DFT results

1. non-crystalline In–Ga–Zn oxide with [In]:[Ga]:[Zn] = 4:2:3, O atom (bonded to 3 In; 3.61 Å from the defect) at interstitial H (charge -1; as H on metal; nearest metals Zn at 1.7 Å, In at 2.0 Å, Ga at 2.5 Å, Zn at 3.0 Å and In at 3.1 Å): r²SCAN (remark: such values missed their lab check; a learned potential made the glass; usually not the lowest form at this charge; includes a lasting rearrangement of the glass) NQCC C_Q for ¹⁷O 6.18 MHz, EFG tensor asymmetry 0.23